First-principles data

Calculations on W5Si3 on BAs(001) with r2SCAN meta-GGA yield an interface energy of 1.51 J/m².
Calculations on a film of crystalline Ti₃ZrN₄ on HfSiO₄, with 4.5 interfacial O atoms per nm² with r2SCAN meta-GGA (remark: a learned potential made the glass) yield a Φ_m of the separated electrode of 5.156 eV.
Calculations on a ScAl₃ (111)/GeSe (100) Schottky contact with r2SCAN+rVV10 with HSE06 band edges (remark: this method failed a lab check: a barrier's change between two metals on one substrate) yield an n-type barrier height of 0.56 eV and a p-type barrier height of 0.77 eV.
With r2SCAN with HSE06 band edges, we obtain for α-Ga₂O₃ (0001) with an ErH₂ overlayer (remark: this method failed its lab check; 4f levels left out) an n-type barrier height of 0.65 eV and a p-type barrier height of 3.98 eV.
With r2SCAN+rVV10, we obtain for MgGeP₂ (001) grown on CdGeAs₂ (100) (remark: not checked against measurements) a valence band step from CdGeAs₂ to MgGeP₂ of -0.62 eV and a conduction band step from CdGeAs₂ to MgGeP₂ of 0.95 eV.
Calculations on TaSi2 on Si(110), with segregated Sc with r2SCAN with HSE06 band edges (remark: this method failed its lab check) yield an n-type barrier height of 0.34 eV and a p-type barrier height of 0.78 eV.
With r2SCAN+rVV10, we obtain for PdGa (110) on an AgInSe₂ (110) substrate a shortest interatomic distance across the interface of 2.44 angstrom and an interface dipole potential of -0.47 eV.
With r2SCAN+rVV10, we obtain for tetragonal MoO₂ (100) on a Si₂CN₄ (100) substrate (remark: this method failed a lab check: work of separation) a work of separation of 1.52 J/m².
With r2SCAN+rVV10 with HSE06 band edges, we obtain for an YRh₂ (110)/LuNiSb (110) Schottky contact (remark: this method failed a lab check: a barrier's change between two metals on one substrate) an n-type barrier height of 0.39 eV and a p-type barrier height of -0.05 eV.
With r2SCAN+rVV10, we obtain for cubic CdS (111)A on a Sb₂TeSe₂ (0001) substrate a work of separation of 0.38 J/m² and a shortest interatomic distance across the interface of 3.19 angstrom.
With r2SCAN+rVV10, we obtain for the orthorhombic perovskite-structured NaTaO₃ (120)–TiN (001) interface (remark: this method failed a lab check: a work of adhesion's change between two substrates) a work of separation of 0.67 J/m², a work of adhesion (limited to the metal's work of cohesion) of 0.67 J/m² and a Young contact angle θ_Y of 129 degrees.
With r2SCAN with HSE06 band edges, we obtain for a film of crystalline Nb₃VN₄ on HfO₂, with 7 interfacial O atoms per nm² (remark: a learned potential made the glass; doubtful) a p-type barrier height of 2.952 eV.
With a dielectric-dependent hybrid with spin–orbit coupling, we obtain for the Sr₀.₅Pb₀.₅SnO₃/Ba₀.₅Pb₀.₅Zr₀.₅Ge₀.₅O₃ interface grown on NdScO₃(001) a valence band step from Ba₀.₅Pb₀.₅Zr₀.₅Ge₀.₅O₃ to Sr₀.₅Pb₀.₅SnO₃ of 0.094 eV, a calculated E_g(Sr₀.₅Pb₀.₅SnO₃) of 3.345 eV and a calculated E_g(Ba₀.₅Pb₀.₅Zr₀.₅Ge₀.₅O₃) of 4.425 eV.
Calculations on Fm-3m PbSe(110) on P21/c As2Se3(010) with r2SCAN+rVV10 yield a work of separation of 0.39 J/m², a shortest interatomic distance across the interface of 3.37 angstrom and an interface dipole potential of 0.18 eV.
With r2SCAN with HSE06 band edges, we obtain for InAlP₂ (110) with a ZrCr₂ overlayer (remark: this method failed its lab check) an n-type barrier height of 0.77 eV and a p-type barrier height of 1.46 eV.
Calculations on ZnAl₂S₄ (110) grown on YAlO₃ (100) with r2SCAN+rVV10 with HSE06 band edges yield a valence band step from YAlO₃ to ZnAl₂S₄ of 1.07 eV and a conduction band step from YAlO₃ to ZnAl₂S₄ of -2.87 eV.
Calculations on YRh₂ (111) on an InSe (0001) (P6̄m2) substrate with r2SCAN+rVV10 yield a shortest interatomic distance across the interface of 2.42 angstrom and an interface dipole potential of -1.45 eV.
With r2SCAN with HSE06 band edges, we obtain for Si (100) with a NiSi₂ overlayer, with segregated Cl (remark: this method failed its lab check) an n-type barrier height of 0.44 eV and a p-type barrier height of 0.68 eV.
Calculations on Pm-3m VIr3(100) on I-42m Cu2ZnSiTe4(001) with r2SCAN+rVV10 yield a shortest interatomic distance across the interface of 2.61 angstrom and an interface dipole potential of 0.57 eV.
Calculations on HfN (100) on a CaF₂ (111) substrate with r2SCAN+rVV10 yield a shortest interatomic distance across the interface of 2.28 angstrom and an interface dipole potential of 0.77 eV.
With r2SCAN with HSE06 band edges, we obtain for 3C-SiC (110) with a Ta₃Sn overlayer (remark: this method failed its lab check) an n-type barrier height of 0.10 eV and a p-type barrier height of 2.12 eV.
With r2SCAN with HSE06 band edges, we obtain for crystalline Ir on amorphous ZrO2 (remark: a learned potential made the glass; doubtful) a p-type barrier height of 3.021 eV.
Calculations on Fm-3m CeO2(110) on Pnma CaTiO3(001) with r2SCAN+rVV10 yield a work of separation of 1.22 J/m², a shortest interatomic distance across the interface of 2.33 angstrom and an interface dipole potential of -0.23 eV.
Calculations on the CuAl2-structured Ta₂Si (112)–AgMg (110) interface with r2SCAN+rVV10 yield a work of separation of 2.38 J/m², a work of adhesion (limited to the metal's work of cohesion) of 2.18 J/m², a Young contact angle θ_Y of 0 degrees and a separation between the metal and substrate slabs of 2.12 angstrom.
Calculations on O-terminated diamond (100) with a ZrGa₂ overlayer with r2SCAN with HSE06 band edges (remark: this method failed its lab check) yield an n-type barrier height of 3.05 eV and a p-type barrier height of 2.25 eV.
With r2SCAN+rVV10, we obtain for ZrSiS (001) on a Sr₃Ti₂O₇ (001) substrate a shortest interatomic distance across the interface of 3.12 angstrom and an interface dipole potential of 0.79 eV.
Calculations on the scheelite-structured CaMoO₄ (112)–Ni (111) interface with r2SCAN+rVV10 yield a separation between the metal and substrate slabs of 1.22 angstrom.
Calculations on SiGe (100) with a ZrZn overlayer with r2SCAN with HSE06 band edges (remark: this method failed its lab check) yield an n-type barrier height of 0.46 eV and a p-type barrier height of 0.58 eV.
Calculations on a Mo (111) contact to ML HfS₂ with r2SCAN+rVV10 yield an unrelaxed work of separation W_sep of 2.204 J/m², a sheet-to-surface distance of 1.642 angstrom, a contact work function of 4.003 eV and an E_vac(with sheet) − E_vac(without sheet) of 1.022 eV.
Calculations on Ag₃Sn (100) on an AlP (110) substrate with r2SCAN+rVV10 yield a shortest interatomic distance across the interface of 2.49 angstrom and an interface dipole potential of -0.33 eV.
With r2SCAN with hybrid band edges, we obtain for the GaN–Y₀.₇Si₀.₃O₁.₄₁N₀.₁₆ interface (remark: a learned potential made the glass; this method failed a lab check: barrier for electrons) an electron barrier height of 2.053 eV.
With r2SCAN meta-GGA, we obtain for O-terminated diamond (100) with a Rh overlayer an interface energy of 0.99 J/m².